Calculated properties

Calculations on Bi at the Σ5 symmetric tilt grain boundary on the (310) plane with [001] tilt axis in fcc Cu (one solute atom per 0.81 nm²) with r²SCAN (remark: not checked against measurements) yield a surface segregation energy from a substitutional site in bulk Cu, solute left at its as-cleaved site (negative if bound) of -2.83 eV.